Simulation summary

Q: What does r2SCAN+rVV10 give for the cubic Ba<sub>3</sub>SnO(100)/orthorhombic AlO<sub>2</sub>H(100) interface (remark: this method failed a lab check: work of separation)?
A: The work of separation is 0.59 J/m².

Q: What does r2SCAN+rVV10 give for the hexagonal Cr<sub>2</sub>AlC(10-10)/rutile-type RuO<sub>2</sub>(100) interface?
A: The work of separation is 2.60 J/m², the shortest distance across is 1.74 Å and the contact potential is -1.37 eV.

Q: What does r2SCAN+rVV10 give for C2/m Sb2AsS2(20-1) on F-43m InP(100)?
A: The work of separation is 0.65 J/m², the shortest distance across is 2.55 Å and the interface dipole is -0.25 eV.

Task: estimate the r2SCAN+rVV10 result for P63/m Si3N4(10-10) on Pnma Sn2S3(001).
Answer: work of separation 0.73 J/m², shortest distance across 2.17 Å and interface dipole 0.69 eV

Q: What does r2SCAN+rVV10 give for the D0a Cu<sub>3</sub>Al(100)/rhombohedral Bi(0001) interface?
A: The work of separation is 1.01 J/m², the shortest distance across is 2.80 Å and the contact potential is 0.77 eV.

Task: estimate the r2SCAN+rVV10 result for the tetragonal SrS<sub>2</sub>(001)/hexagonal MnTe(10-10) interface.
Answer: work of separation 1.01 J/m², shortest distance across 2.45 Å and interface dipole 0.03 eV

Q: What does r2SCAN+rVV10 give for C2/m TiO(001) on I41/amd Zr9S2(101)?
A: The work of separation is 2.84 J/m², the shortest distance across is 2.04 Å and the contact potential is 0.61 eV.

Task: estimate the r2SCAN+rVV10 result for R-3m B13C2(01-12) on I-42d MgGeP2(100) (remark: this method failed a lab check: work of separation).
Answer: work of separation 2.42 J/m²

Q: What does r2SCAN+rVV10 give for the cubic TiW(100) [bcc (100)]/tetragonal Ba<sub>2</sub>HfS<sub>4</sub>(001) interface (remark: this method failed a lab check: work of separation)?
A: The work of separation is 1.32 J/m².

Q: What does r2SCAN+rVV10 give for the hexagonal CaIn<sub>2</sub>P<sub>2</sub>(0001)/monoclinic TiS<sub>3</sub>(001) interface?
A: The work of separation is 1.04 J/m², the shortest distance across is 2.48 Å and the interface dipole is -1.35 eV.

Q: What does r2SCAN+rVV10 give for the tetragonal TiAl<sub>3</sub>(101)/cubic La<sub>2</sub>O<sub>3</sub>(110) interface (remark: this method failed a lab check: work of separation)?
A: The work of separation is 1.37 J/m².

Task: estimate the r2SCAN+rVV10 result for the cubic LaPt<sub>2</sub>(110)/spinel MgSc<sub>2</sub>S<sub>4</sub>(110) interface (remark: this method failed a lab check: work of separation).
Answer: work of separation 1.88 J/m²

Task: estimate the r2SCAN+rVV10 result for the cubic CdSe(110)/zircon-type CaCrO<sub>4</sub>(101) interface.
Answer: work of separation 0.32 J/m², shortest distance across 2.31 Å and interface dipole 1.07 eV

Task: estimate the r2SCAN+rVV10 result for the body-centered tetragonal Pa(110)/rhombohedral Zr<sub>3</sub>O(0001) interface.
Answer: work of separation 3.75 J/m², shortest distance across 3.16 Å and contact potential -0.80 eV

Task: estimate the r2SCAN+rVV10 result for Sb(0001)/graphite-type C(0001) (remark: this method failed its lab check).
Answer: work of separation 0.27 J/m², work of adhesion (at most twice the metal's surface energy) 0.27 J/m² and contact angle 95 degrees
Experimentally, Sb on C (diamond) has a work of adhesion of 0.18 J/m² (liquid metal, contact angle).

Q: What does r2SCAN+rVV10 give for P6422 TaSi2(10-10) on Pmmn Ag3Sn(100)?
A: The work of separation is 2.12 J/m², the shortest distance across is 2.60 Å and the contact potential is -0.61 eV.

Q: What does r2SCAN+rVV10 give for Sn(100)/ZnO(10−10) (remark: this method failed a lab check: a work of adhesion's change between two substrates)?
A: The work of separation is 0.92 J/m² and the work of adhesion (at most twice the metal's surface energy) is 0.92 J/m².

Task: estimate the r2SCAN+rVV10 result for the MgCu2-type ZrW<sub>2</sub>(111)/InSe(0001) [P-6m2] interface (remark: this method failed a lab check: work of separation).
Answer: work of separation 2.08 J/m²

Q: What does r2SCAN+rVV10 give for Pm-3n Nb3Sn(100) on Pm-3m LaMg(100)?
A: The work of separation is 2.47 J/m², the shortest distance across is 2.64 Å and the contact potential is 1.17 eV.

Q: What does r2SCAN+rVV10 give for Ni(111)/BeO(10−10) (remark: this method failed a lab check: a work of adhesion's change between two substrates)?
A: The work of separation is 0.94 J/m², the work of adhesion (at most twice the metal's surface energy) is 0.94 J/m² and the contact angle is 128 degrees.
Experimentally, Ni on BeO has a work of adhesion of 0.187 J/m² (liquid metal).

Task: estimate the r2SCAN+rVV10 result for the tetragonal MoSi<sub>2</sub>(001)/hexagonal AlN(10-10) interface (remark: this method failed a lab check: work of separation).
Answer: work of separation 2.60 J/m²

Q: What does r2SCAN+rVV10 give for the MgCu2-type ZrW<sub>2</sub>(111)/orthorhombic Ag<sub>2</sub>SeO<sub>4</sub>(001) interface (remark: this method failed a lab check: work of separation)?
A: The work of separation is 6.39 J/m².

Task: estimate the r2SCAN+rVV10 result for the orthorhombic CuTe(001)/orthorhombic GeSe(100) interface (remark: this method failed a lab check: work of separation).
Answer: work of separation 0.35 J/m²

Q: What does r2SCAN+rVV10 give for P42/mnm MoO2(101) on Aem2 Ta3S2(010)?
A: The work of separation is 0.61 J/m² and the shortest distance across is 2.54 Å.